Calculated properties

With r²SCAN+rVV10, we obtain for Mn<sub>5</sub>Ge<sub>3</sub> (P6<sub>3</sub>/mcm) a volume increase of the magnetic state relative to the nonmagnetic state of 16.64 % and a magnetic deformation proxy of 3.28 %. Calculations on Mn4Cu2Ga2N (P4/mmm) with r2SCAN meta-GGA yield a volume increase of the magnetic state relative to the nonmagnetic state of 14.79 % and a magnetic deformation proxy of 3.28 %.